Computed values

LAK with a full core hole on r²SCAN geometries run on non-crystalline InGaZnO₄ formed by cooling at 270 kelvin per picosecond, O atom (of those within 4 Å) whose 1s level changes most at an O vacancy (charge +2) (remark: such values missed their lab check; a learned potential made the glass; some sites aren't minima in HSE06; some sites include a lasting rearrangement of the glass) finished: onset of the O K-edge absorption (where the cross-section reaches 0.25 Mb, with 1 eV broadening, calibrated to ZnO's measured peak, mean over 34 sites) = 531.80 eV, onset of the O K-edge absorption (where the cross-section reaches 0.25 Mb, with 1 eV broadening, calibrated to ZnO's measured peak, lowest of 34 sites) = 530.06 eV, onset of the O K-edge absorption (where the cross-section reaches 0.25 Mb, with 1 eV broadening, calibrated to ZnO's measured peak, highest of 34 sites) = 532.66 eV, scatter (1σ) of the onset of the O K-edge absorption (over 34 sites) = 0.69 eV, onset of the O K-edge absorption (where the cross-section reaches 0.25 Mb, with 1 eV broadening, calibrated to ZnO's measured peak, mean over the 4 sites where it's bonded to 2 In and 1 Ga) = 531.20 eV, onset of the O K-edge absorption (where the cross-section reaches 0.25 Mb, with 1 eV broadening, calibrated to ZnO's measured peak, mean over the 3 sites where it's bonded to 2 In and 2 Zn) = 531.73 eV
LAK with a full core hole on r²SCAN geometries run on non-crystalline In-Zn oxide of metal composition In:Zn = 5:1, O atom (neighbours In at 2.01 Å (which has 5 O), In at 2.02 Å (5 O), In at 2.11 Å (6 O)), defect-free quenched model 7 in its rearranged, lower-energy state, convolved with a 1 eV broadening function, energy axis calibrated on the observed ZnO peak (remark: such values missed their lab check; a learned potential made the glass) finished: onset of the O K-edge absorption (where the cross-section reaches 0.25 Mb) = 531.55 eV, centroid of the O K-edge absorption (over 528 to 548 eV) = 538.21 eV, peak energy of the O K-edge absorption (1st of 4 peaks) = 533.2 eV, peak energy of the O K-edge absorption (2nd of 4 peaks) = 534.9 eV, peak energy of the O K-edge absorption (3rd of 4 peaks) = 539.2 eV, peak energy of the O K-edge absorption (4th of 4 peaks) = 546.8 eV